Calculated properties

With r²SCAN shifted to the HSE06 gap, we obtain for rhombohedral RbCdAsO₄ in R-3 a static index of refraction (electronic only) of 1.68, an electronic dielectric constant of 2.81, a refractive index at 589 nm of 1.70, a birefringence Δn at long wavelengths of 0.002, a birefringence (λ = 589 nm) of 0.003 and an Abbe coefficient of 40. Calculations on tetragonal GdBiV₂O₈ in I-4m2 with r²SCAN shifted to the HSE06 gap yield a static index of refraction (electronic only) of 2.17, an electronic dielectric constant of 4.71, a refractive index at 589 nm of 2.24, a birefringence Δn at long wavelengths of 0.198, a birefringence (λ = 589 nm) of 0.222 and an Abbe coefficient of 22. Calculations on monoclinic K₂Sc₂TeS₆ in C2/m with r²SCAN+rVV10 shifted to the HSE06 gap yield a static index of refraction (electronic only) of 2.58, an electronic dielectric constant of 6.64, a refractive index at 589 nm of 2.87, a birefringence Δn at long wavelengths of 0.331, a birefringence (λ = 589 nm) of 0.515 and an Abbe coefficient of 5.5. With r²SCAN+rVV10 shifted to the HSE06 gap, we obtain for RbSr2USe5 in Immm a static index of refraction (electronic only) of 2.41, an electronic dielectric constant of 5.79, a refractive index at 589 nm of 3.00, a birefringence Δn at long wavelengths of 0.112, a birefringence (λ = 589 nm) of 0.157 and a direct absorption onset at α = 1 μm⁻¹ of 1.59 eV.